1. Bi1 Ge1 Sb1 Se4 in Pm: rev-vdW-DF2 theoretical band gap 0.27 eV